Simulation summary

ReW2S6 (space group Cm, monoclinic) by vdW-DF2 (remark: doubtful: it includes the strain energy of another functional's geometry) => formation enthalpy -0.60 eV per atom
Zr5Cu2In (space group I4/mmm, tetragonal) by PET-OMat-S (machine-learned potential) => formation enthalpy -0.18 eV per atom